Computed values

Crystal; Space group; Functional; Theoretical smallest direct gap [eV]
InAu2AsS4; #1; GW (G0W0@PBE); 2.020